[r²SCAN] Y2Cr2B3 (space group C2/m, #12): average distance from the B site to its first coordination shell = 2.005 Å